LaO2 (010) surface (No. 12), film thickness 8.2 Å / LDA / electron affinity 1.26 eV
GeLa2Rh3 (10-10) surface (No. 194), film thickness 4.9 Å / r²SCAN / work function φ 2.82 eV
Al2As5B2Ga (11-20) surface (No. 160), film thickness 7.5 Å / r2SCAN+D4 / IP 5.36 eV
C2MnY (No. 194), P_{C}, 1 of 16 replaced / PBEsol / density of electronic states g(E) within roughly 0.4 eV on either side of the Fermi level 0.540 states/eV per atom / spin polarization near EF 11.61 % / maximum local spin moment 2.067 Bohr magnetons
AlAs3In2 (No. 164), neutral O_{i}, simulation box of 24 atoms / HSE06 / density of electronic states g(E) within roughly 0.4 eV on either side of the Fermi level 0.297 states/eV per atom
Ni5Pt3 (No. 65) / MACE-MPA-0 (machine-learned potential) / ΔHf -0.07 eV atom⁻¹
Ca2GaIn3Zn4 (No. 115), neutral Ga_{In} (5-fold site), simulation box of 30 atoms / r2SCAN+D3(BJ)-ATM / density of electronic states g(E) within roughly 0.4 eV on either side of the Fermi level 0.340 states/eV per atom
Ga3RuSr2 (No. 194), neutral V_{Ru}, simulation box of 36 atoms / HSE06 / density of electronic states g(E) within roughly 0.4 eV on either side of the Fermi level 0.500 states/eV per atom
AgAuMg2 (No. 123) / MS-PBEl / density of electronic states g(E) within roughly 0.4 eV on either side of the Fermi level 0.278 states/eV per atom
O4TiV (001) surface (No. 12), film thickness 12.3 Å / HSE06 / IP 7.53 eV
TeZr3 (No. 123), P_{Te}, 1 of 8 replaced / r²SCAN / unit-cell edge length a 3.718 Å / unit-cell parameter c 6.427 Å / average bond length at the dopant site (10 nearest neighbors) 3.000 Å / ΔV_atom/V_atom -1.553 %
Hf6NZr2 (No. 225), neutral V_{Zr}, 36-site supercell, all Δμ = 0 relative to the elemental phases / HSE06 (remark: doubtful: it includes the strain energy of another functional's geometry) / defect formation energy 2.64 eV
CoTi (No. 221), W_{Co}, 1 of 16 replaced / PBEsol (remark: doubtful) / total spin magnetic moment of the cell 9.686 Bohr magnetons
SrTeH2F4 (P-1) / SevenNet-0 (machine-learned potential) (remark: doubtful: the cell and its end members may not have kept one structure) / alloy formation enthalpy from the C2/m parent compounds SrTeF6 and SrTeH6 -73.44 meV atom⁻¹
Ag2S2SnTe (No. 36) / r2SCAN+rVV10+SOC (remark: doubtful: it includes the strain energy of another functional's geometry) / ΔHf -0.25 eV atom⁻¹
Al7CoNi3Rh3 (No. 1) / HSE06 / density of electronic states g(E) within roughly 0.4 eV on either side of the Fermi level 0.349 states/eV per atom
Zn4S3Te (Amm2), neutral Te-on-S antisite (site 2 of 2), 32-atom cell, from the pure elements / PET-OMat-S (machine-learned potential) / defect formation energy 0.74 eV
In2MgSe4 (101) surface (No. 121), film thickness 10.3 Å / PBEsol / calculated min. direct gap 1.159 eV
O8P2Zn3 (No. 2) / r²SCAN / directionally averaged hole effective mass (harmonic mean) 1.715 m_e / median optical excitation energy 12.11 eV
Ge6Mn6Zr (No. 191), Ga_{Ge} (site 2 of 3), x_Ga = 16.7% / OFR2 / density of electronic states g(E) within roughly 0.4 eV on either side of the Fermi level 0.492 states/eV per atom / spin polarization near EF 19.76 % / total spin magnetic moment of the cell 11.71 Bohr magnetons / maximum local spin moment 2.142 Bohr magnetons
CuSe7SiY3 (No. 173), neutral Li_{i}, 24-site supercell, all Δμ = 0 relative to the elemental phases / vdW-DF-cx (remark: doubtful: it includes the strain energy of another functional's geometry) / defect formation energy 0.48 eV
CaPdPt2Sr3 (No. 160) / PBEsol / density of electronic states g(E) within roughly 0.4 eV on either side of the Fermi level 0.324 states/eV per atom / Hill-averaged shear modulus GH 21.04 GPa / Hill-averaged Young's modulus 55.27 GPa / maximum zone-centre vibrational frequency of the computational cell 179.0 cm⁻¹ / alloy formation enthalpy from the R-3m parent compounds Ca4Pt2Pd and Sr4Pt2Pd 18.30 meV atom⁻¹ / Poisson's ratio (Voigt–Reuss–Hill average) 0.313
β-CNb2 (No. 162) / optB86b-vdW / density of electronic states g(E) within roughly 0.4 eV on either side of the Fermi level 0.493 states/eV per atom
CrMn2Si (No. 123) / MACE-MPA-0 (machine-learned potential) / second-order elastic constant C44 124.2 GPa / Poisson's ratio (Voigt–Reuss–Hill average) 0.255 / isotropic aggregate VP 6.504 km/s / vt (polycrystal) 3.731 km/s / Debye characteristic temperature from elastic data 555.0 K